Calculated properties

PBEsol+U+V (U and V by linear response) run on lithium cobalt vanadium oxide (space group Imma), element: Co finished: maximum atomic moment m_max within PBEsol+U+V = 2.61 Bohr magnetons
r2SCAN run on V₂BaH₆ (space group Fd3̄m) finished: maximum altermagnetic splitting ΔE_max = 0.70 eV, average altermagnetic spin splitting = 0.137 eV, energy by which the lowest altermagnetic ordering is favored over its best non-AM competitor = 0.0 meV per magnetic atom
r2SCAN+rVV10 run on La2GeI2 (space group Pmmn) finished: net spin moment = 0.0 μB per atom
PBE run on Ru₂NdBaO₆ (space group P4/mmm) finished: density ρ = 7.55 g/cm³, energy above the convex hull of competing phases = 137 meV per atom, Fermi-level density of states = 0.31 per eV per atom
r2SCAN run on dysprosium sesquioxide (space group R3̄) finished: density ρ = 8.04 g/cm³, energy above the convex hull of competing phases = 116 meV per atom; vs measured: Dy2O3 (Ia-3): density 8.1 g/cm³ (X-ray density)
r2SCAN run on TiNb2O6 (space group P42/mnm) finished: density ρ = 5.37 g/cm³, cohesion energy = 6.79 eV per atom, Fermi-level density of states = 0.316 per eV per atom
r2SCAN+rVV10 run on ordered Rb₀.₅Li₀.₅SbO₃ (space group P3̄1m) finished: net spin moment = 0.0 μB per atom
r2SCAN run on CoFeTi₂ (space group Fm3̄m) finished: formation energy from the elements = -0.3 eV per atom
PBE run on AlSi₇ (space group I4̄2m) finished: shear modulus of elasticity = 28 GPa, elastic modulus (E) = 76 GPa
r2SCAN run on LiScS2 (space group R-3m) finished: V/N = 18 Å^3/atom
r2SCAN run on Na₆C₄N₄ (space group C2/m) finished: net spin moment = 0.0 μB per atom
r2SCAN+U run on CuFe2TiO6 (space group P1) finished: formation energy from the elements = -1.9 eV per atom
PBEsol run on Rb3(OH)3·2H2O (space group Pm) finished: V/N = 14 Å^3/atom
r2SCAN run on ZnCuNi₂ (space group Fm3̄m) finished: density ρ = 9.14 g/cm³, energy above the convex hull of competing phases = 22 meV per atom, cohesion energy = 3.77 eV per atom, Fermi-level density of states = 0.23 per eV per atom
r2SCAN run on ScLuLi₂O₄ (space group P2/c) finished: calculated E_g = 4.4 eV
r2SCAN run on TlI₃Cl₆ (space group R3̄) finished: net spin moment = 0.0 μB per atom